Simulation summary

B3AlPSb3 [R3m] was studied in HSE, where its heat of formation equals 0.32 eV per atom.

Within rMS-RPBEl, TiHf₂Si₆ [C222, No. 21] is found to have a volume per atom of 15.4 Å3/atom.

Within GGA-PBEsol, Sr3CaCl4Br4 [Cm] is found to have a static ε_r of 6.4.

cubic perovskite OsBaO₃ was studied in BEEF-vdW, where its mean density of states in a window of roughly ±0.2 eV centred on E_F equals 0.897 states/eV per atom.

Zr₂As [I4/mmm, No. 139] (at 16 GPa) was studied in r²SCAN, where its lattice parameter along the a axis equals 3.809 angstrom, its lattice constant c equals 14.75 angstrom, its ρ equals 7.990 g cm⁻³, its mean NN distance equals 2.687 angstrom, its shortest As–neighbor distance in the first coordination shell equals 2.684 angstrom and its first-shell As bond distance (max.) equals 2.796 angstrom.

Within GGA-PBEsol, pyrochlore Ti₂Lu₂O₇ (-0.5% biaxial strain in the (001) plane) is found to have a one-third of the trace of the high-frequency dielectric tensor of 6.092, a directionally averaged long-wavelength refractive index of 2.468 and a Δn (n_e − n_o) of 0.008.

Within HISS, V₂MgO₆ [Amm2, No. 38] is found to have a calculated electronic band gap of 4.65 eV.

ordered RaSr₀.₅Ca₀.₅Br₄ [C2/m, No. 12] was studied in HSE, where its maximum phonon frequency at Γ (simulation cell) equals 149.8 cm⁻¹ and its energy relative to the composition-weighted average of RaSrBr₄ and RaCaBr₄ in their R-3m forms equals 1.260 meV/atom.